polar orthorhombic (Pca21) Hf0.5Zr0.5O2 with Ce on 12.5% of the cation sites ((111) film at -2% biaxial strain, one quasi-random Hf14Zr14Ce4O64 cell, uniform polarization reversal through the tetragonal structure) was studied in HSE06 on r2SCAN+rVV10 geometries, where its theoretical Eg (at the transition state) equals 4.11 eV. Within HSE06 on r2SCAN+rVV10 geometries, polar orthorhombic (Pca21) HfO2 with Na on 6.25% of the cation sites and compensating vacancies on 4.69% of the O sites (stress-free, one quasi-random Hf30Na2O61 cell) (remark: not checked against measurements) is found to have a theoretical Eg (counting any defect levels) of 5.56 eV. antipolar Pbca-HfO₂ with 6.25% of the host cations replaced by strontium and 3.12% of the oxygen sites left vacant to compensate (film constrained in plane to the (001) net of the polar phase, biaxially strained by -2%, own lowest-energy orientation, alloy modeled by one Hf₃₀Sr₂O₆₂ SQS) was studied in r2SCAN (remark: not checked against measurements), where its theoretical Eg (counting any defect levels) equals 4.70 eV. an α-In2Se3-type monolayer of In2SSe2 (S-In-Se-In-Se from the bottom) (relaxed from a polar start, fourfold metal below and sixfold above) was studied in PBEsol (remark: not checked against measurements; another form is lower than the polar one), where its theoretical Eg equals 0.50 eV. Within HSE06 on r2SCAN+rVV10 geometries, Pca2₁ ZrO₂ with 12.5% Sc on cation sites, compensated by vacancies on 3.12% of O sites (ε = 0% (biaxial), (001) film, Zr₂₈Sc₄O₆₂ SQS supercell, uniform P reversal along the tetragonal-mediated path) is found to have a theoretical Eg (at the transition state) of 5.39 eV. Within HSE06 on r2SCAN+rVV10 geometries, a bilayer of GaSe-type Ga2SSe (S-Ga-Ga-Se from the bottom) on H-MoTe2 in AbA BaaB stacking (stacking notation starts at the bottom, capitals mark anions, common in-plane lattice imposed on the layers) (remark: not checked against measurements) is found to have a theoretical Eg of 1.35 eV. a bilayer of HfSSe (S-Hf-Se from the bottom) on HfSSe (Se-Hf-S from the bottom) in AcB AcB stacking (site letters run upward through the stack, cations lowercase and anions uppercase) was studied in optB86b-vdW (remark: not checked against measurements), where its theoretical Eg equals 0.63 eV. Ca and Nb co-doped wurtzite GaN (25% and 12.5% of cation sites, respectively) (zero external stress, random alloy modelled by one Ga₃₀Ca₁₂Nb₆N₄₈ SQS) was studied in HSE06 on r2SCAN+rVV10 geometries (remark: this method missed its lab check), where its theoretical Eg (counting any defect levels) equals 2.35 eV. Within r2SCAN+rVV10, zinc blende AlN co-doped with 25% Be and 25% Zr on the cation sites (zero external stress, random alloy modelled by one Al₂₄Be₁₂Zr₁₂N₄₈ SQS) (remark: the same calculation in HSE06 missed its lab check) is found to have a theoretical Eg (counting any defect levels) of 2.36 eV. a bilayer of GaSe-type In2SSe (S-In-In-Se from the bottom) in AbbA CaaC stacking (site letters run upward through the stack, cations lowercase and anions uppercase) was studied in r2SCAN+rVV10 (remark: not checked against measurements), where its theoretical Eg equals 1.65 eV. Within HSE06, tetragonal (P42/nmc) HfO2 with Y on 12.5% of the cation sites and W on 6.25% of the cation sites (stress-free, one quasi-random Hf26Y4W2O64 cell) (remark: not checked against measurements; the tetragonal cell is distorted, and is tetragonal only on average) is found to have a theoretical Eg (counting any defect levels) of 4.58 eV. a bilayer of GaSe-type GaInTe2 (Te-Ga-In-Te from the bottom) on GaSe-type GaInTe2 (Te-In-Ga-Te from the bottom) in AbbA BccB stacking (site letters run upward through the stack, cations lowercase and anions uppercase) was studied in rev-vdW-DF2 (remark: not checked against measurements), where its theoretical Eg equals 0.77 eV. polar orthorhombic (Pca21) HfO2 with Si on 3.12% of the cation sites and Ce on 3.12% of the cation sites (stress-free, one quasi-random Hf30SiCeO64 cell, uniform polarization reversal with oxygen crossing the cation planes, through Pbcm) was studied in HSE06 on r2SCAN+rVV10 geometries, where its theoretical Eg (at the transition state) equals 3.79 eV. Within HSE06 on r2SCAN+rVV10 geometries, antipolar orthorhombic (Pbca) Hf0.5Zr0.5O2 with Ga on 12.5% of the cation sites and compensating vacancies on 3.12% of the O sites (clamped to the polar phase's (111) plane at +2% biaxial strain, in its own lowest orientation, one quasi-random Hf14Zr14Ga4O62 cell) (remark: not checked against measurements) is found to have a theoretical Eg (counting any defect levels) of 5.40 eV. Within DD-PBE0 on r2SCAN+rVV10 geometries, a perovskite (CaTiO₃)_8 cell with Mg occupying 1 and W occupying 1 of the Ti positions (lowest in energy of the arrangements tried, cell shape and volume relaxed, space group P1) (remark: not checked against measurements) is found to have a theoretical Eg of 3.45 eV. Within HSE06 on r2SCAN+rVV10 geometries, wurtzite AlN with Zn on 8.33% of the cation sites and Sn on 8.33% of the cation sites (stress-free, one quasi-random Al40Zn4Sn4N48 cell, uniform polarization reversal through the layered hexagonal structure) is found to have a theoretical Eg (at the transition state) of 3.33 eV. monoclinic Hf₀.₅Zr₀.₅O₂ of space group P21/c doped with La (3.12% of cation sites) and Gd (3.12% of cation sites), compensated by vacancies on 1.56% of O sites (zero external stress, random alloy modelled by one Hf₁₅Zr₁₅LaGdO₆₃ SQS) was studied in HSE06 on r2SCAN+rVV10 geometries (remark: not checked against measurements; 4f levels left out), where its theoretical Eg (counting any defect levels) equals 5.05 eV. Within r2SCAN+rVV10, Hf₀.₇₅Zr₀.₂₅O₂ in the tetragonal P42/nmc structure with Gd replacing 12.5% of the cations, charge-balanced by vacancies on 3.12% of the O sites (zero external stress, random alloy modelled by one Hf₂₁Zr₇Gd₄O₆₂ SQS) (remark: not checked against measurements; nearer to cubic than to tetragonal; 4f levels left out) is found to have a theoretical Eg (counting any defect levels) of 4.61 eV. Within DD-PBE0 on r2SCAN+rVV10 geometries, (Sr, Hf) co-substituted perovskite CaTiO₃ (2 Sr on Ca sites and 2 Hf on Ti sites per 8 formula units) (single SQS cell, no applied stress, Cc space group) (remark: not checked against measurements) is found to have a theoretical Eg of 4.40 eV. Within HSE06 on r2SCAN+rVV10 geometries, Pca2₁ HfO₂ with 6.25% Sc on cation sites, compensated by vacancies on 1.56% of O sites (ε = -3% (biaxial), (111) film, Hf₃₀Sc₂O₆₃ SQS supercell, uniform P reversal along the tetragonal-mediated path) is found to have a theoretical Eg (at the transition state) of 5.42 eV. Within r2SCAN+rVV10, (Li, V)-codoped AlN in the rocksalt structure (8.33% and 8.33% of cation sites, respectively) (zero external stress, random alloy modelled by one Al₄₀Li₄V₄N₄₈ SQS) (remark: the same calculation in HSE06 missed its lab check) is found to have a theoretical Eg (counting any defect levels) of 0.83 eV. Within r2SCAN, polar orthorhombic (Pca21) HfO2 with Y on 6.25% of the cation sites and compensating vacancies on 1.56% of the O sites (clamped to the polar phase's (111) plane at 0% biaxial strain, in its own lowest orientation, one quasi-random Hf30Y2O63 cell) (remark: not checked against measurements) is found to have a theoretical Eg (counting any defect levels) of 3.91 eV. Within HSE06 on r2SCAN+rVV10 geometries, polar Pca2₁ HfO₂ with cation-site fractions of 3.12% Y and 3.12% P (zero external stress, one special quasi-random Hf₃₀YPO₆₄ cell, domain-wall-free switching with interchange of the spacer and polar layers) (remark: another path to the same state is lower) is found to have a theoretical Eg (at the transition state) of 5.92 eV. a bilayer of WSiGeN4 (N-Ge-N-W-N-Si-N from the bottom) on WSi2N4 in AbBcBbA CbBaBbC stacking (stacking notation starts at the bottom, capitals mark anions, common in-plane lattice imposed on the layers) was studied in HSE06 on r2SCAN+rVV10 geometries (remark: not checked against measurements), where its theoretical Eg equals 1.94 eV. Within HSE06 on r2SCAN+rVV10 geometries, h-BN-like Al₀.₇₅Sc₀.₂₅N with 6.25% Si and 2.08% compensating vacancies on the cation sublattice, constrained to be planar (epitaxially strained to the (0001) plane of the wurtzite phase at -1% biaxial strain, single Al₃₂Sc₁₂Si₃N₄₈ SQS) (remark: this method missed its lab check) is found to have a theoretical Eg (counting any defect levels) of 3.09 eV. Within HSE06, barium and tungsten co-doped Hf₀.₅Zr₀.₅O₂, monoclinic P21/c polymorph, 3.12% and 3.12% of cation sites respectively (zero external stress, random alloy modelled by one Hf₁₅Zr₁₅BaWO₆₄ SQS) (remark: not checked against measurements) is found to have a theoretical Eg (counting any defect levels) of 3.62 eV. Within PBEsol, Ti-alloyed polar Pca2₁ Hf₀.₂₅Zr₀.₇₅O₂ with Ti on 6.25% of cation sites (zero external stress, random alloy modelled by one Zr₂₃Hf₇Ti₂O₆₄ SQS) (remark: not checked against measurements) is found to have a theoretical Eg (counting any defect levels) of 3.03 eV. Within LDA, Ce-alloyed polar Pca2₁ ZrO₂ with Ce on 12.5% of cation sites (film constrained in plane to the (001) net of the polar phase, biaxially strained by 0%, own lowest-energy orientation, alloy modeled by one Zr₂₈Ce₄O₆₄ SQS) (remark: not checked against measurements) is found to have a theoretical Eg (counting any defect levels) of 2.08 eV. polar orthorhombic (Pca21) Hf0.75Zr0.25O2 with Ca on 3.12% of the cation sites and compensating vacancies on 1.56% of the O sites (stress-free, one quasi-random Hf23Zr8CaO63 cell) was studied in HSE06 (remark: not checked against measurements), where its theoretical Eg (counting any defect levels) equals 5.14 eV. a single quintuple layer of Ga₂SeTe₂ in the α-In₂Se₃ type with Te-Ga-Se-Ga-Te atomic sheets from the bottom (relaxation started from the polar configuration with the tetrahedral metal site below the octahedral one) was studied in r2SCAN (remark: not checked against measurements; the polar form is unstable; another form is lower than the polar one), where its theoretical Eg equals 0.93 eV. Within HSE06 on r2SCAN+rVV10 geometries, a (001) superlattice of anatase TiO2 and ZrO2 (5 and 1 cation planes in turn, stress-free, space group C2) (remark: not checked against measurements) is found to have a theoretical Eg of 3.60 eV. Within HSE06 on r2SCAN+rVV10 geometries, antipolar orthorhombic (Pbca) ZrO2 with Ca on 3.12% of the cation sites, compensating vacancies on 1.56% of the O sites and uncompensated vacancies on 3.12% of the O sites (stress-free, one quasi-random Zr31CaO61 cell) (remark: not checked against measurements) is found to have a theoretical Eg (counting any defect levels) of 2.20 eV.